Simulation summary

an O vacancy near the interface of HfO2 on Si(001), 1.1 Å into the amorphous HfO2 from interface 1, the upper (001) face of Si against HfO2, total charge 0, reaction: the O vacancy + H2 → 2 H on its cations | RPBE (remark: one path at one site in one model; the bonds that change differ from those named; more than one step, with one saddle converged; the reactants have a lower arrangement; not checked against measurements) | forward barrier height: 0.57 eV
O-vacancy defect near the interface between GeO2 and Ge(001), 5.1 Å into the amorphous GeO2 from interface 2, total charge 0, reaction: Ge-Ge + H2O → Ge-OH + H-Ge | HSE06 hybrid DFT (remark: one path at one site in one model; may include a change elsewhere in the stack; not checked against measurements) | forward barrier height: 0.56 eV | reverse barrier: 1.27 eV | reaction energy (negative = exothermic): -0.71 eV
an O vacancy near the interface of HfO2/SiO2 on Si(001) (model 2), 2.6 Å into the amorphous SiO2 from interface 1, the upper (001) face of Si against SiO2, total charge 0, reaction: Si-Si + H2O → Si-OH + H-Si | HSE06 hybrid DFT (remark: one path at one site in one model; may include a change elsewhere in the stack; not checked against measurements) | forward barrier height: 0.91 eV | reverse barrier: 3.38 eV | reaction energy (negative = exothermic): -2.47 eV
a regular Si-O bond near the interface of monoclinic HfO2(001) on amorphous SiO2, 0.6 Å into the amorphous SiO2 from interface 1, total charge 0, reaction: Si-O + NH3 → Si-NH2 + H-O | RPBE (remark: one path at one site in one model; the bonds that change differ from those named; more than one step, with one saddle converged; not checked against measurements) | forward barrier height: 1.70 eV | reverse barrier: 1.41 eV